Computed values

formula, system, method, remark, energetically favored charge state with EF at the VBM of germanium [e], q at EF = E_CBM of Ge [e]
interstitial H atom near the interface of a GeO2 layer on Ge(001), "3.7 Å from interface 1 in a-GeO2, bonded to 1 O for q = +1 and to 1 O for q = -1", TASK, "one site in one model; shallow levels aren't counted; the H stays a proton, with its electrons on the stack's own atoms", 1, -1